Computed values

gas-phase silylation Sc(MeCp)3 + SiH4 → Sc(MeCp)2(SiH3) + MeCpH, MeCpH: 1-methylcyclopentadiene / ωB97X-D3(BJ) / new Sc–Si bond length in the first product 2.70 Å / Mayer's bond order for the new scandium-silicon bond in the first-listed product 0.85 / Hirshfeld charge q(Sc) in the first product 0.37 e / r(H–C) for the bond formed in the second product 1.11 Å / Mayer bond order (MBO) of the newly formed H–C bond in the second product 0.92